crystal; space group; theory; volume per atom [Å³ per atom]
HfS; Fm-3m; DFT-r2SCAN; 17.1
CaY2Co2; R-3m; DFT-r2SCAN; 26.9